First-principles data

[r²SCAN+rVV10 on r²SCAN geometries] H-terminated Si(111) with 7.8 H per nm² replaced by F, one impact of a neutral 25 eV Ar atom, normal-incidence trajectory, lateral offset 1.72 Å from F (1.6 Å above top) and 1.72 Å from Si (at top), T = 0 K (remark: not checked against measurements; the slab is thin for this impact; one trajectory, not a mean): permanent energy change of the relaxed substrate and any sputtered or scattered species at rest, referenced to the unbombarded substrate and free projectile = 7.54 eV
[PBEsol on r²SCAN geometries] uncovered (-111) face of HfO2 in the monoclinic phase, one impact of a neutral 25 eV O atom, incidence along the surface normal, lateral distance 0.80 Å to the O atom 1.2 Å below the top and 1.59 Å to the Hf atom 1.2 Å below the top, slab temperature 0 K (remark: not checked against measurements; one trajectory, not a mean): lasting ΔE: relaxed slab with O and whatever it lost, at rest, minus pristine slab and free O = -2.17 eV